Computed values

1. Ga5N6Y (Cm): MACE-MPA-0 (machine-learned potential) E_f -0.61 eV per atom